First-principles data

With transition-state theory on ωB97M-V//r2SCAN+rVV10, we obtain for the ligand transfer F* + NbCl5 → Cl* + NbFCl4, which hands Cl to a top Si atom (originally bonded to 3 O and 1 F) on (101) surface of α-cristobalite SiO2 with 4.9 F/nm² (1.63 nm² supercell) (remark: r2SCAN+rVV10 missed its lab check on barriers; a higher saddle may lie on the way) a log10 of the pseudo-first-order rate constant in s⁻¹ per free site, from the gas at 1 Torr and 150 °C of -7.5, a log10 of the pseudo-first-order rate constant in s⁻¹ per free site, from the gas at 1 Torr and 250 °C of -6.1, a log10 of the pseudo-first-order rate constant in s⁻¹ per free site, from the gas at 1 Torr and 350 °C of -5.2, a lg(k/s⁻¹) at 150 °C, reactant already adsorbed of -0.4, a lg(k/s⁻¹) at 250 °C, reactant already adsorbed of 1.9 and a lg(k/s⁻¹) at 350 °C, reactant already adsorbed of 3.5.